First-principles data

| formula | symmetry | system | theory | remark | mean density of states in a window of roughly ±0.4 eV centred on E<sub>F</sub> [states/eV per atom] | net spin magnetization integrated over the cell [μ_B] | maximum site-projected spin moment [μ_B] |
|---|---|---|---|---|---|---|---|
| Pd3 Pt12 Ru1 | P4/mmm | Ni substituting for Pt (NiPt) (site 4 of 5), 1-in-24 replacement | r2SCAN | doubtful | 1.376 | 5.308 | 1.062 |